Calculated properties

formula; symmetry; system; method; remark; ionization energy [eV]
InGa3N2As2; Cm; (010) surface, 7.2 Å film; HSE03; -; 5.12
monoclinic LaTaN2O; P21/m; (010) surface, 5.8 Å film; r2SCAN+D3(BJ)-ATM; -; 4.35
Hf2PtS3Se3; -; nanosheet; optB86b-vdW; -; 5.79
MnTeMoO6; -; nanosheet; DFT-PBEsol; -; 5.79
monoclinic MgSiPAs; Cc; (010) surface, 4.1 Å film; mTASK; -; 5.80
rhombohedral CaLaAsSe; R3m; (11-20) surface, 8.6 Å film; HISS; -; 4.39
CaHOAt; C2/m; (010) surface, 8.3 Å film; TM; -; 5.58
In3Ga3STe5; -; sheet; DFT-r2SCAN; doubtful; 5.42
monoclinic SnSe3; P21/m; (100) surface, 5.6 Å film; DFT-PBEsol; -; 4.81
SmSF; P4/nmm; (100) surface, 3.9 Å film; DFT-HSE06; -; 7.02
LiCaGaN2; P21/c; (010) surface, 3.4 Å film; PBEsol+D3; -; 3.90
ScSb5Se6Te3; -; nanosheet; DFT-r2SCAN; doubtful; 4.91